TaAg4 (#87) by PBEsol -> formation energy 0.3 eV per atom
TiNbSe (#129) by HSE06+D3(BJ) (remark: doubtful: it includes the strain energy of another functional's geometry) -> formation energy -0.9 eV per atom
K3BP2 (#15) by HSE06 -> formation energy -0.4 eV per atom
Mg3BeC2 (Pn-3m) by r²SCAN+D3(BJ) -> formation energy 0.2 eV per atom
phi-AgIn2 (#140) by SevenNet-0 (machine-learned potential) -> formation energy 0.0 eV per atom
La3NPSb (#11) by r²SCAN -> formation energy -1.6 eV per atom
Rb2PdPtO4 (#38) by r²SCAN -> formation energy -1.0 eV per atom
CrCo4Ga3 (#123) by r²SCAN -> formation energy -0.1 eV per atom
CuAl2-type Ta2Ni (#140) by SevenNet-l3i5 (machine-learned potential) -> formation energy -0.3 eV per atom
Sc3MnNi6Cu6 (#146) by r²SCAN -> formation energy -0.2 eV per atom
In2SnTeO8 (Cmmm) by LDA (remark: doubtful: it includes the strain energy of another functional's geometry) -> formation energy -1.8 eV per atom
Rb2PBr5 (I4mm) by WC (remark: doubtful: it includes the strain energy of another functional's geometry) -> formation energy -1.3 eV per atom
BaMg2Sn2 (P4/nmm) by HSE06 (remark: doubtful: it includes the strain energy of another functional's geometry) -> formation energy -0.6 eV per atom
Ta3TiCo12 (#71) by r²SCAN (remark: doubtful) -> formation energy -0.1 eV per atom
Li2CuTaTe4 (P-42m) by LDA -> formation energy -0.5 eV per atom
Cs2PtCl2Br2 (#25) by r²SCAN+D3(BJ) -> formation energy -1.6 eV per atom